Simulation summary

Boltzmann equation in the hybrid HSE06 run on SrCrF4 (I4/mcm) (remark: without scattering by spins) finished: anisotropy factor κ_lat(max)/κ_lat(min) at T = 300 K from the BTE with the HSE06 hybrid functional = 1.09, min. principal κL (300 K, BTE, HSE06) = 3.55 W/m-K, κl,avg (HSE06, T = 300 K) = 3.7 W/m-K
Boltzmann equation in the hybrid HSE06 run on LaSeS (No. 100) (remark: k-mesh untested) finished: anisotropy factor κ_lat(max)/κ_lat(min) at T = 300 K from the BTE with the HSE06 hybrid functional = 1.02, min. principal κL (300 K, BTE, HSE06) = 1.64 W/m-K, κl,avg (HSE06, T = 300 K) = 1.65 W/m-K
Boltzmann equation in the hybrid HSE06 run on magnesium nickel oxide (MgNiO2) (No. 129) (remark: without scattering by spins) finished: anisotropy factor κ_lat(max)/κ_lat(min) at T = 300 K from the BTE with the HSE06 hybrid functional = 1.53, min. principal κL (300 K, BTE, HSE06) = 21.64 W/m-K, average κL at 300 K (HSE06, BTE) = 29.22 W/m-K, orientation-averaged phonon thermal conductivity at 300 K for a crystallite size of 20 nm, calculated with the HSE06 hybrid functional = 8.4 W/m-K
Boltzmann equation in the hybrid HSE06 run on FeSn2SbO8 (No. 71) (remark: without scattering by spins) finished: anisotropy factor κ_lat(max)/κ_lat(min) at T = 300 K from the BTE with the HSE06 hybrid functional = 1.22, min. principal κL (300 K, BTE, HSE06) = 25.96 W/m-K, κl,avg (HSE06, T = 300 K) = 28.1 W/m-K
Boltzmann equation in the hybrid HSE06 run on indium vanadium oxide (InV3O8) (No. 1) (remark: without scattering by spins) finished: anisotropy factor κ_lat(max)/κ_lat(min) at T = 300 K from the BTE with the HSE06 hybrid functional = 1.58, min. principal κL (300 K, BTE, HSE06) = 2.72 W/m-K, κl,avg (HSE06, T = 300 K) = 3.6 W/m-K
Boltzmann equation in the hybrid HSE06 run on Co3(C2O4)(SeO3)2 (C2/m) (remark: without scattering by spins) finished: anisotropy factor κ_lat(max)/κ_lat(min) at T = 300 K from the BTE with the HSE06 hybrid functional = 2.32, HSE06 lattice thermal conductivity along the least conductive direction at 300 K = 1.80 W/m-K, average κL at 300 K (HSE06, BTE) = 2.99 W/m-K
Boltzmann equation in the hybrid HSE06 run on calcium ruthenium oxide (CaRuO4) (No. 60) (remark: without scattering by spins) finished: anisotropy factor κ_lat(max)/κ_lat(min) at T = 300 K from the BTE with the HSE06 hybrid functional = 1.87, min. principal κL (300 K, BTE, HSE06) = 1.92 W/m-K, κl,avg (HSE06, T = 300 K) = 2.71 W/m-K
Boltzmann equation in the hybrid HSE06 run on gold sulfide (Au2S) (No. 224) finished: anisotropy factor κ_lat(max)/κ_lat(min) at T = 300 K from the BTE with the HSE06 hybrid functional = 1.00, min. principal κL (300 K, BTE, HSE06) = 4.75 W/m-K, mode-averaged phonon linewidth normalized by frequency at 300 K with the HSE06 hybrid functional = 1.2 %, average κL at 300 K (HSE06, BTE) = 4.75 W/m-K
Boltzmann equation in the hybrid HSE06 run on LaWB4 (P6/mmm) (remark: without scattering by electrons; metallic, and in good metals electrons carry most of the heat; the lattice part leaves out scattering by electrons, so may be too high) finished: anisotropy factor κ_lat(max)/κ_lat(min) at T = 300 K from the BTE with the HSE06 hybrid functional = 3.71, min. principal κL (300 K, BTE, HSE06) = 12.24 W/m-K, κl,avg (HSE06, T = 300 K) = 34.3 W/m-K
Boltzmann equation in the hybrid HSE06 run on monoclinic FePO4 (remark: without scattering by spins) finished: anisotropy factor κ_lat(max)/κ_lat(min) at T = 300 K from the BTE with the HSE06 hybrid functional = 1.36, min. principal κL (300 K, BTE, HSE06) = 1.53 W/m-K, κl,avg (HSE06, T = 300 K) = 1.8 W/m-K
Boltzmann equation in the hybrid HSE06 run on NiSiO3 (No. 15) (remark: without scattering by spins) finished: anisotropy factor κ_lat(max)/κ_lat(min) at T = 300 K from the BTE with the HSE06 hybrid functional = 2.41, HSE06 lattice thermal conductivity along the least conductive direction at 300 K = 3.30 W/m-K, average κL at 300 K (HSE06, BTE) = 5.08 W/m-K